Calculations on orthorhombic LiCs2PO4 (space group Cmc21) with r²SCAN + spin-orbit coupling yield a r2SCAN gap with the coupling of 5.38 eV.